Computed values

| Crystal | Symmetry | System | Method | Remark | Result |
|---|---|---|---|---|---|
| Cu3(AsO4)2 | P-1 | at 600 K | DFT (r2SCAN) | - | lattice thermal conductivity (a) 3.8 W/(m K); lattice thermal conductivity (b) 2.0 W/(m K); lattice thermal conductivity (c) 3.5 W/(m K) |
| Bi1 O4 Sc1 | Cmmm | p-type conduction | r2SCAN+SOC | The undoped crystal's own electrons and holes change the coefficient by 10 μV/K or more up to 10¹⁹ per cm³ at 900 K, and the second set's often at heavier doping and lower temperature too. Those values, of which some even have their sign reversed, hang on the gap, and on giving electrons and holes the same relaxation time. r2SCAN usually makes a gap too narrow. HSE06 gives these bands a gap of 1.80 eV | Seebeck coefficient at 900 K (doping 1e+18 per cm³) -49 μV/K; Seebeck coefficient at 900 K (doping 1e+19 per cm³) 496 μV/K; Seebeck coefficient at 900 K (doping 1e+20 per cm³) 327 μV/K; Seebeck coefficient at 900 K (doping 1e+21 per cm³) 155 μV/K |
| Ga1 Te1 | R3m | 600 K | r2SCAN+rVV10 | - | cubic forces at classical thermal displacements percent of harmonic 26; four phonon percent of heat carrying phonons scattering 21; tunnelling percent of conductivity 1 |
| Al2 Au1 Cu1 Se4 | I-42m | - | DFT (r2SCAN) | - | highest phonon frequency 400 cm-1; highest longitudinal phonon frequency at gamma 400 cm-1; mean phonon frequency 172 cm-1; Debye temperature of the mean phonon frequency 330 K; widest phonon gap 95 cm-1; zero point energy 32.0 meV/atom |